DFT results

3R-MoSSe, 2D sheet, 3 monolayers by PBE+D3(BJ) (remark: doubtful) -> ionisation energy 3.93 eV
ordered Ga$_{0.2}$Al$_{0.8}$As (R3m), (11$\bar{2}$0) surface, 8.1 Å thick layer by PBE+D3(BJ) -> ionisation energy 5.34 eV
SbVC$_{2}$ (R3m), 2D sheet, 2 monolayers by PBE+D3(BJ) (remark: doubtful) -> ionisation energy 5.67 eV
ordered AlSe$_{0.5}$S$_{0.5}$, 2D sheet by HSE06@PBE -> ionisation energy 6.55 eV
SrNiO$_{2}$ (Cmcm), (001) surface, 7.4 Å thick layer by r2SCAN meta-GGA -> ionisation energy 3.23 eV
HfO$_{2}$ (P4$_{2}$/nmc), (100) surface, 7.1 Å thick layer by PBE0@PBE -> ionisation energy 7.36 eV
MnBi$_{2}$Se$_{2}$Te$_{2}$ (R3m), 2D sheet, 2 monolayers by r2SCAN+rVV10 (remark: doubtful) -> ionisation energy 4.32 eV
Sb$_{2}$Se$_{2}$Te (R$\bar{3}$m), 2D sheet, 1 monolayer by r2SCAN+D4 -> ionisation energy 5.62 eV
BeGeAs$_{2}$ (R3m), (11$\bar{2}$0) surface, 7.7 Å thick layer by GGA-PBEsol -> ionisation energy 5.03 eV
La4N2S3 (Pnnm), (100) surface, 6.8 Å film by GGA-PBE -> ionisation energy 4.75 eV
CaCl$_{2}$ (Fm$\bar{3}$m), (111) surface, 15.3 Å thick layer by GGA-PBEsol -> ionisation energy 7.28 eV
CaMg$_{2}$Bi$_{2}$ (P$\bar{3}$m1), (11$\bar{2}$0) surface, 7.2 Å thick layer by DFT-LDA -> ionisation energy 4.49 eV